In6TeO12 (No. 148), tellurium on the indium site (Te_{In}), in the growth limit that most favours this defect / r²SCAN with HSE06 band edges (remark: further charges may be stable) / formation energy with Fermi level in mid gap: -1.31 eV